According to r²SCAN, CoFe₂Mn (I4/mmm) has a largest atomic moment of 3.55 μB, a magnetisation of 0.69 T, a size of the spin polarisation at Fermi level of 34 % and a lead of parallel spins over the best other order of -36 meV per magnetic atom.

At the r²SCAN level, Rh₂GeSi (Pmc2₁) shows a bulk modulus of 190 GPa.

At the r2SCAN+rVV10 level, Ag16In15CmSe16S16 (P2) shows an energy of formation of -0.56 eV per atom.

According to r²SCAN, Zn₆PdRu (Fm-3m) has a shear modulus of 53 GPa and a Young's modulus of 142 GPa.